First-principles data

Calculations on Ba3PbTe4 in Pmmm, orthorhombic with HSE06 hybrid DFT yield a theoretical smallest direct gap of 2.21 eV and a theoretical electronic band gap Eg with SOC included of 1.61 eV.
With r²SCAN+rVV10, we obtain for Nb3GaC2 in P6_3/mmc, hexagonal a bulk elastic modulus of 224 GPa.